First-principles data

With r2SCAN on HSE06 geometries, we obtain for substitutional gold adjacent to substitutional tin (AuSi–SnSi) in Si-I (charge +1, spin 1, about C3v symmetry, nucleus: Si with 3 Si at 2.34 to 2.36 Å and 1 Au at 2.42 Å, 2.42 Å from the atom with the most spin, mean of 3 alike) (remark: the ground state is unsure; the isotropic part lacks core polarization) an isotropic ²⁹Si hyperfine coupling a of -34.5 MHz and an axial ²⁹Si hyperfine coupling b (A∥ = a + 2b) of -14.0 MHz.

Calculations on a boron dopant on a carbon site adjacent to a scandium dopant on a silicon site (BC–ScSi) in 4H-SiC (4H polytype, charge -1, spin 1/2, on the hexagonal site of C and the quasi-cubic site of Si, about Cs symmetry, nucleus: Si with 4 C at 1.86 to 1.89 Å, 4.52 Å from the atom with the most spin, mean of 2 alike) with r2SCAN on HSE06 geometries (remark: the isotropic part lacks core polarization) yield an isotropic ²⁹Si hyperfine coupling a of -17.4 MHz and an axial ²⁹Si hyperfine coupling b (A∥ = a + 2b) of -2.35 MHz.